Simulation summary

crystal & space group & system & theory & remark & result \\
\hline
In-Ga-Zn oxide (amorphous, 3:1:2 metal atomic ratio) & - & In atom (neighbours O at 2.07, 2.14, 2.28 and 2.29 Å; nearest metal In at 2.98 Å; 1.96 Å from the defect) with the most spin in its sphere at an O vacancy (charge +1; the missing O was bonded to 3 In and 1 Ga; nearest metals In at 2.0 Å, In at 2.2 Å, In at 2.3 Å, Ga at 2.9 Å and Zn at 3.2 Å) & HSE06 on r2SCAN geometries & not checked against measurements; a learned potential made the glass; this method's Ga and In couplings were 30 to 70% too small in two measured radicals; the isotropic part lacks core polarization; this form is never the stable one in HSE06 & A_iso(¹¹⁵In) 2720 MHz; ¹¹⁵In hyperfine interaction along the principal axis of weakest coupling 2647 MHz; intermediate-magnitude principal value of the ¹¹⁵In hyperfine tensor 2651 MHz; principal hyperfine parameter Aii of ¹¹⁵In (largest in magnitude) 2862 MHz \\
gas-phase dissociative ionization e⁻ + Se(NH2)(NEtMe) → Se(NH2) + NEtMe⁺ (rearranged) + 2 e⁻ & - & - & ωB97M-V//ωB97X-D3(BJ) & not checked against measurements & Eth (thermochemical, 0 K) 7.08 eV \\
gaseous SiH2(OH)2 & - & name: dihydroxysilane & binary-encounter-Bethe (BEB) theory on Hartree-Fock orbitals with an ωB97M-V threshold & not checked against measurements & total electron impact ionisation cross-section at 100 eV 6.71 Å²; total electron impact ionisation cross-section at 200 eV 5.57 Å²; total electron impact ionisation cross-section at 500 eV 3.39 Å²; total electron impact ionisation cross-section at 1000 eV 2.08 Å² \\
neutral Cs atom interacting with a neutral Pb atom in vacuum & - & lowest electronic state found, relative to the separated-atom limit & scalar-relativistic MP2 & not checked against measurements; lacks spin-orbit coupling, which matters here & interaction energy ΔE_int at 1.2 Å 173.4 eV; interaction energy ΔE_int at 1.3 Å 118.3 eV; interaction energy ΔE_int at 1.4 Å 82.09 eV; interaction energy ΔE_int at 1.5 Å 57.67 eV; interaction energy ΔE_int at 1.6 Å 40.82 eV; interaction energy ΔE_int at 1.8 Å 20.62 eV \\
Mo(C2H5)F(ads) → Mo(C2H5)(ads) + F(ads) on the Mo(110) surface & - & - & RPBE//rev-vdW-DF2 & this method puts whole depositions too far uphill & reaction energy for separately adsorbed reactants and products 0.58 eV \\
neutral Cu atom interacting with a neutral Sr atom in vacuum & - & energies in the center-of-mass system, collision at zero impact parameter, lowest state found & scalar-relativistic r2SCAN & not checked against measurements & minimum internuclear distance at a collision energy of 1000 eV 0.599 Å; minimum internuclear distance at a collision energy of 3000 eV 0.4168 Å \\
Al(CH3)2ClF_ads → Al(CH3)2F_ads + Cl_ads on aluminum-terminated RuAl(100) & - & - & harmonic transition-state theory on RPBE//rev-vdW-DF2 & - & log10(k1/s⁻¹), forward step, T = 200 °C 7.2; log10(k1/s⁻¹), forward step, T = 300 °C 7.9; log10(k1/s⁻¹), forward step, T = 400 °C 8.4; log10 of the backward rate constant in site⁻¹ s⁻¹ at 300 °C and unit coverages 9.8 \\
4H-silicon carbide & P63mc & Bi dopant on a C site, 4H, hexagonal carbon site, +1 charge state, defect density 1e20 cm⁻³, electron-phonon scattering neglected & r2SCAN + T-matrix and Boltzmann transport & this method missed its lab check on dopants that give free carriers & average phonon-defect relaxation rate 1/τ at 2 THz, mass mismatch only 6.1 ns⁻¹; average phonon-defect relaxation rate 1/τ at 3 THz, mass mismatch only 93 ns⁻¹; average phonon-defect relaxation rate 1/τ at 4 THz, mass mismatch only 930 ns⁻¹; average phonon-defect relaxation rate 1/τ at 6 THz, mass mismatch only 120 ns⁻¹; average phonon-defect relaxation rate 1/τ at 8 THz, mass mismatch only 61 ns⁻¹; average phonon-defect relaxation rate 1/τ at 12 THz, mass mismatch only 80 ns⁻¹ \\
CH4 on am-Al2O3 with a surface OH concentration of 7.2×10¹⁴ cm⁻² & - & coverage 0.90 × 10¹⁴ cm⁻², molecular state & RPA+rSE@PBEsol//r2SCAN+rVV10 & not checked against measurements; one small patch, and a learned potential made the glass; the surface is metastable, as it has a lower form & adsorption energy, negative when adsorption is favourable -0.19 eV \\
TaH2(NH3)Cp2 adsorbed on N-terminated ε-TaN(10-11) & - & - & rev-vdW-DF2 & - & net adsorbate charge (Bader partitioning of the electron density) -0.74 e; ΔWF on adsorption, 1.96 nm² per adsorbate -0.91 eV; highest unscaled harmonic adsorbate frequency ω_max 3442 1/cm \\
Hf–O bond cleavage in Hf(OH)3-OHf(OH)3 (a cluster model of HfO2) by aqueous NH2OH attacking through its O atom & - & 1 M etchant, 3 more waters treated explicitly, bond from the metal to the incoming group forms first & ωB97M-V/SMD//B3LYP-D4 & this method missed its lab check; includes the metal's uptake of water; the metal may hold too few waters; forms with a further bridge, which can be much lower, were left out & electronic energy of the exit-channel complex relative to the separated-reactant asymptote -141.0 kJ/mol \\
neutral Mo atom interacting with a neutral Au atom in vacuum & - & lowest electronic state found, relative to the separated-atom limit & scalar-relativistic PBE0 & not checked against measurements & interaction energy ΔE_int at 1.4 Å 42.15 eV; interaction energy ΔE_int at 1.5 Å 27.36 eV; interaction energy ΔE_int at 1.6 Å 17.31 eV; interaction energy ΔE_int at 1.8 Å 6.090 eV; interaction energy ΔE_int at 2 Å 1.094 eV; interaction energy ΔE_int at 2.2 Å -1.048 eV \\